Computed values

LaY2C3O9F3 (space group Amm2, orthorhombic) by PBEsol (remark: doubtful) -> effective mass of electrons 5.65 m_e
K2AgPO4 (space group I-42m, tetragonal) by PBEsol -> effective mass of electrons 0.47 m_e